a free-standing (100) film of 8 cation layers cut from rock salt (Fm-3m) ZnO (2×2 cell, with 4 H2O taken up on each face per 36 Å² cell) was studied in PBEsol on r2SCAN+rVV10 geometries (remark: not checked against measurements), where its ΔE vs. bulk WZ (P63mc) + free H<sub>2</sub>O at 0 K equals 135.2 meV per cation and its energy difference between the parent bulk and wurtzite (P63mc), parent minus wurtzite equals 226.5 meV per cation.